acetic acid adsorbed on amorphous HfO2 with 6.7 F per nm², coverage 0.84 per nm², intact / r²SCAN+rVV10 (remark: one small patch, and a learned potential made the glass; the surface is metastable, as it has a lower form; at best metastable, as a reacted form is lower in r2SCAN+rVV10; a bond of the surface opens) / shortest bond length between an O atom of the adsorbate and an Hf atom of the surface: 2.13 Å / minimum H-bond length, adsorbate O-H···F (H···acceptor distance): 1.56 Å / maximum change in C–O bond length upon adsorption: -0.057 Å / maximum change in O–H bond length upon adsorption: 0.034 Å / largest C-C bond length change upon adsorption: -0.016 Å
InGaZnO4 quenched into the amorphous state at 3 K ps⁻¹, Zn atom (neighbours O at 1.97, 2.02, 2.04 and 2.06 Å; nearest metal Zn at 2.80 Å; 4.6 Å from the defect) at an O vacancy (charge +1; the missing O was bonded to 1 Ga and 3 Zn; nearest metals Ga at 1.8 Å, Zn at 2.1 Å, Zn at 2.9 Å, Zn at 3.1 Å and Ga at 3.3 Å) / r2SCAN (remark: not checked against measurements; a learned potential made the glass; it may ionize in a larger cell; the isotropic part lacks core polarization; this form is never the stable one in HSE06) / isotropic part of the ⁶⁷Zn hyperfine interaction: 16.0 MHz / zinc-67 principal hyperfine parameter A of smallest magnitude: 15.2 MHz / intermediate-magnitude principal value of the ⁶⁷Zn hyperfine tensor: 15.6 MHz / ⁶⁷Zn hyperfine principal value (largest in magnitude): 17.2 MHz
c-boron nitride, point defect C_B, ground-state configuration in each charge state / r2SCAN (remark: not checked against measurements) / defect relaxation volume in charge state +1 at E_F = E_VBM: -1.1 Å3 / relaxation volume for q = +1, E_F at the CBM: -0.6 Å3 / strain derivative of the defect formation energy, dE_f/dε, for biaxial tension in the (001) plane, q = +1, E_F at the VBM: 43 meV/% / first derivative of the defect formation energy with respect to tensile strain, [110] uniaxial stress, q = +1, Fermi level pinned at the top of the valence band: 22 meV/%
a-Ga2O3, O atom (bonded to 3 Ga; 2.67 Å from the defect) at an O vacancy (charge 0; the missing O was bonded to 3 Ga; nearest metals Ga at 1.3 Å, Ga at 1.8 Å, Ga at 1.9 Å, Ga at 3.2 Å and Ga at 3.4 Å) / HSE06 on r²SCAN geometries (remark: such values missed their lab check; a learned potential made the glass; includes a lasting rearrangement of the glass) / nuclear quadrupole coupling constant C_Q of ¹⁷O: 6.41 MHz
breakdown of BHOH already adsorbed on ruthenium (0001) into BH* and OH* / RPBE//rev-vdW-DF2 (remark: a bond is so stretched that an adsorbate may be little more than its pieces) / E_a from the adsorbed reactant: 1.85 eV
layer of atomic chlorine adsorbed on the β-Mo2N(001) face terminated by both molybdenum and nitrogen, A = 1.08 nm² / RPBE//rev-vdW-DF2 (remark: not checked against measurements; a forced packing, past saturation) / ΔE_f per adsorbate at 12.0 nm^-2 vs. Cl2(g), mean: -1.20 eV
electron-impact cracking of GeH3(NiPr2) gas to GeH3⁺ + NiPr2 + 2e⁻ / B2GP-PLYP-D3(BJ)//ωB97X-D3(BJ) (remark: not checked against measurements) / thermodynamic energy threshold E_thr at 0 K: 10.90 eV
Sn single atom on pristine 1H-phase MoTe2 monolayer, free-standing, at the relaxed adatom position / r²SCAN+rVV10 / Sn Bader charge: 0.15 e / Hirshfeld spin moment of Sn: 1.36 μB / N↑ − N↓: 2 μB / nearest-neighbour Sn–Te distance: 2.83 Å
the aqueous cleavage of the Si-C bond of Si(CH2SiH3)2F-CH2SiH3 (a cluster model of SiC or SiCO) by water, 3 further explicit waters, in pure water, associative path / LC-ωPBE-D3(BJ)/SMD//B3LYP-D4 (remark: this method missed its lab check) / Δ‡G at 25 °C (greatest increase from the reactants or any preceding local minimum): 190.9 kJ/mol / log₁₀(k_TST/s⁻¹) per bond (pure H₂O, 25 °C): -20.6
aqueous-phase [Ti(C10H12N2O8)(H2O)], distorted pentagonal bipyramidal, singlet, ligand bound by 2 amine N and 4 carboxyl O; ligand, in any protonation state: ethylenediaminetetraacetate / ωB97M-V/SMD//B3LYP-D4 with no outer waters / Ti charge in Knizia's intrinsic atomic orbital scheme: 1.48 e / intrinsic atomic orbital charge on the ethylenediaminetetraacetate ligand: -1.71 e / IAO charge on the water ligand: 0.23 e / maximum hydrogen IAO charge: 0.444 e
rock-salt TiC (space group Fm-3m), B migration by the interstitial mechanism, path: the lowest for long-range travel / r2SCAN (remark: not checked against measurements) / lowest eigenvalue of the saddle-point elastic dipole tensor relative to the orientation-averaged ground state (positive for lattice expansion): -0.6 eV / second-largest eigenvalue of the migration dipole tensor P_sad − ⟨P_gs⟩, ground state averaged over its orientations, positive sign for dilation: 0.6 eV / max. principal value of the migration dipole tensor, transition state minus orientational average of the ground state (> 0 for expansion): 17.6 eV
diamond-cubic germanium (space group Fd-3m), Bi_Ge-v_Ge, spin state with total moment 1 μB for defect charge 0 and 2 μB for defect charge -1 / HISS (remark: the spin is unsure; this method missed its lab check) / acceptor ionization energy (-1/0): 0.34 eV / trap depth E_c − E_t (-1/0): 0.72 eV
Si(111) with a single hydrogen atom chemisorbed on each first-layer silicon atom, etch step (*Si)SiHCl2 + HCl(g) → *SiH + SiHCl3(g) (HCl breaking the last Si-Si back bond), in-plane cell area of 1.15 nm² / HSE06-D3(BJ)//r²SCAN+rVV10 with a CCSD(T) cluster correction (remark: not checked against measurements) / pre-reaction adsorption energy (negative = favorable): -0.20 eV / net energy change from isolated reactants to isolated products: -0.49 eV / reaction energy from separated reactants to adsorbed products: -0.82 eV / desorption energy of the gas-phase product: 0.33 eV
the gas-phase reaction SiCl3(NHiPr) → SiCl3(NH2) + propene / CCSD(T)//PBE0-D3(BJ) (remark: not checked against measurements) / 298 K reaction enthalpy: 71.4 kJ/mol
amorphous In-Ga-Zn-O (In:Ga:Zn = 3:1:2), 12 Ga atoms, non-defective cell, melt-quench realization 7 / LAK on r²SCAN geometries (remark: such values missed their lab check; a learned potential made the glass) / avg. ⁷¹Ga QCC magnitude (C_Q, all sites): 14.9 MHz / mean absolute ⁷¹Ga C_Q of the 9 GaO4 sites: 14.4 MHz / mean absolute ⁷¹Ga C_Q of the 3 GaO5 sites: 16.1 MHz
InAl7N8 (space group Cm), interstitial W, an ordered alloy / HSE06 (remark: a lower state may be missing; spin-orbit coupling matters here, and is left out; less sure for a partly filled d or f shell; the host's gap may be too narrow; this method missed its lab check) / trap level E_t − E_v (+3/+4): 1.20 eV / trap depth E_c − E_t (+3/+4): 3.35 eV / trap level E_t − E_v (+2/+3): 2.08 eV / trap depth E_c − E_t (+2/+3): 2.47 eV / trap level E_t − E_v (+1/+2): 2.93 eV / trap depth E_c − E_t (+1/+2): 1.62 eV
amorphous Al2O3 with an unpassivated surface, top Al atom (originally bonded to 3 O) carrying 3 hfac (the surface has 3 H on its O atoms), cell area 1.11 nm² / r²SCAN+rVV10 (remark: a state may be metastable; crowded by its periodic images; one patch of a glass that a learned potential made) / net Bader charge on the Al atom: 2.62 e / total ligand charge from Bader analysis: -2.73 e / outward shift of the Al atom: 2.02 Å / shortest Al–surface bond length: 1.84 Å / number of remaining Al–surface bonds: 2
solid Ru(C6H8)(C6H6) (C6H8 has SMILES C1=CCCC=C1), crystalline molecular solid of P212121 symmetry, 4 formula units per primitive unit cell / rev-vdW-DF2 (remark: this method missed its lab check on differences between like compounds; melting and decomposition are ignored; this method overstates metal-organics' vapor pressures, on average over tenfold; a very soft mode may overstate the entropy and pressure; this functional's sublimation energies depend on the pseudopotentials) / log₁₀[p_vap(25 °C)/Pa]: -0.8 / log₁₀[p_vap(50 °C)/Pa]: 0.5 / log₁₀[p_vap(100 °C)/Pa]: 2.5 / log₁₀[p_vap(150 °C)/Pa]: 4.1 / sublimation temperature T_sub at a vapour pressure of 1 mmHg: 362 K
decomposition of adsorbed Hf(NH2)I2 to adsorbed HfI2 and adsorbed NH2 on Hf/N-terminated HfN(100) / harmonic transition-state theory on RPBE//rev-vdW-DF2 (remark: the program warned about an electronic state) / log10(k_rev/s⁻¹) at 300 °C, per site at unit coverages: 9.2
gaseous SiH(CH3)3 / PBE0-D3(BJ) / bond length d(C–H): 1.09 Å / bond length d(Si–C): 1.87 Å / bond length d(Si–H): 1.49 Å
second intermediate in the aqueous cleavage of the Si-N bond of SiH(NH2)2-NHSiH3 (a cluster model of hydrogen-rich nitride or polysilazane) by water (helped by H3PO4), 3 further explicit waters, etchant at 1 mol/L, associative path; at this point: adduct / ωB97M-V/SMD//B3LYP-D4 / Si–N(leaving group) Wiberg bond index: 0.81 / net atomic charge of the silicon centre from intrinsic atomic orbitals: 1.52 e / IAO charge on the leaving N: -1.18 e / WBI(Si–O, new bond): 0.65
RuAl (space group Pm-3m), Zn on Ru's site / RPBE on r²SCAN geometries (remark: not checked against measurements) / dissolution energy of Zn with elemental bulk Zn and Ru as reference states: 0.45 eV
Rh2Si (space group Pnma), (111) surface, outer planes as cut: Si/Si/Rh/Rh at depths of 0.0/0.2/0.8/1.0 Å, axes: 5.5 × 3.9 × 7.4 Å / optB88-vdW//rev-vdW-DF2 (remark: not checked against measurements) / WF: 5.07 eV
interstitial Sn in organosilicate glass (SiCOH) with CH2 making up a quarter of the inter-silicon bridges, charge +2, Fermi level at the gap centre, ⟨lowest-energy site⟩ averaged over the simulation cells / PBEsol on r²SCAN geometries (remark: not checked against measurements; the glass is a bond-switching model) / insertion energy relative to bulk Sn: 3.88 eV / formation energy with μ_Sn set to the energy of an isolated Sn atom: 0.31 eV